Q: What does r²SCAN+U give for CaCoF5 in Cm, no. 8?
A: The mean Bader basin volume (Ca) is 12.6 Å³, the mean Bader basin volume (Co) is 7.2 Å³ and the mean Bader basin volume (F) is 14.4 Å³.